r2SCAN meta-GGA gives tetragonal Ni2CoSb in P4/mmm, #123 an absolute value of eQV_zz/h at the cobalt nucleus of 18.6 MHz, a highest-frequency Co NQR line of 3.99 MHz, an EFG Vzz (Sb) of 1.72 ×10²¹ V/m², an asymmetry parameter of the electric field gradient at Sb of 0.00, an absolute value of eQV_zz/h at the antimony nucleus of 22.5 MHz and a highest-frequency Sb NQR line of 6.76 MHz.